Formula, Symmetry, System, Method, Remark, Result
Cs2AgYF6, P4/mmm, P4/mmm order with 33% unlike pairs, HSE06, doubtful: it includes the strain energy of another functional's geometry, energy relative to the Fm3̄m ordering 52.63 meV/atom
Sr2HfTiO6, P4/m, -1.5% biaxial strain in the (001) plane, PBE, -, conduction-band effective mass 0.68 m_0